{"formula": "Pb2Gd2O7", "sg": "Fd-3m", "xc": "r2SCAN", "nearest-neighbour bond length d(Pb–O) [Å]": 2.16, "nearest-neighbour bond length d(Gd–O) [Å]": 2.33}
{"formula": "NaLiTlCl3", "sg": "P21/m", "xc": "r²SCAN+rVV10", "nearest-neighbour bond length d(Li–Cl) [Å]": 2.31, "nearest-neighbour bond length d(Na–Cl) [Å]": 2.72, "nearest-neighbour bond length d(Tl–Cl) [Å]": 3.07}